{"compound": "Y-substituted Hf site at the (011) twin boundary of monoclinic-phase HfO2", "system": "substituting on the most open Hf site, charge -1, one solute atom per 1.13 nm²", "method": "r²SCAN", "remark": "not checked against measurements; no finite-size charge correction; the two grains differ in potential", "segregation energy from a substitutional site in bulk HfO2 (negative if bound) [eV]": -0.68}